hexagonal Ca5 Pt3(10-11) (No. 193); r2SCAN; work function Φ 2.73 eV
trigonal Al1 Mn1 Ti1 (No. 156); r2SCAN; magnetization M 0.64 μ_B/atom
orthorhombic Ge2 La2 Sc1 Ti1 (No. 71); r2SCAN; modulus of rigidity 39 GPa; Young's modulus 99 GPa
triclinic F32 Ge8 Hf2 Mo1 Ta1 (No. 2); r²SCAN+rVV10; E_f -2.81 eV per atom
orthorhombic O2 S1(120) (No. 41); r2SCAN; surface formation energy 0.09 J m⁻²
hexagonal Ba5 O13 P3 (No. 176); HSE06; calculated bandgap energy 3.10 eV
RhSbS (P213); r²SCAN+rVV10; magnetization M 0.00 μ_B/atom
orthorhombic B2 Mn1 (No. 62); r2SCAN; modulus of rigidity 236 GPa; Young's modulus 560 GPa
hexagonal Os1 Re3 Sc2 (No. 194); r2SCAN; D_calc 13.70 g/cm3; decomposition energy (negative if stable) -7 meV atom⁻¹; E_coh 6.87 eV per atom; N(EF) 0.90 per eV per atom
ReRuAlSi2 (P3m1); r2SCAN; E_f -0.18 eV per atom
monoclinic Ba19 Se21 (No. 12); r²SCAN+rVV10; cell volume per atom 35.7 Å^3/atom
tetragonal ordered Zr0.2Ti0.8N(310) (No. 87); PBEsol; surface formation energy 1.50 J m⁻²
PdBi3 (P-3m1); r2SCAN; D_calc 10.68 g/cm3; decomposition energy (negative if stable) 35 meV atom⁻¹; E_coh 2.86 eV per atom; N(EF) 0.30 per eV per atom
monoclinic Ag1 O6 Sc1 Sr1 Te1 (No. 7); r2SCAN; magnetization M 0.00 μ_B/atom
Zr8C6Sb5 (P2/m); r2SCAN; cell volume per atom 19.2 Å^3/atom
tetragonal Cu1 Li1 Mg1 S4 Sn1 (No. 82); HSE06+D3; calculated bandgap energy 2.48 eV